DFT results

With DFT-PBE, we obtain for Ba2ZrPbO6 (Fm-3m, #225) (at p = 5 GPa) (remark: without LO-TO splitting) a top optical phonon of 758 cm-1. Calculations on KLaHf2O6 (P4/mmm, #123) (at p = 3 GPa) with MACE-MPA-0+D3(BJ) (machine-learned potential) (remark: without LO-TO splitting) yield a top optical phonon of 808 cm-1. Calculations on Ba3EuSi8 (Cmmm, #65) with SevenNet-l3i5 (machine-learned potential) (remark: without LO-TO splitting) yield a top optical phonon of 344 cm-1. With MACE-MPA-0 (machine-learned potential), we obtain for Pb2HfSnO6 (I4/m) (remark: without LO-TO splitting) a top optical phonon of 722 cm-1.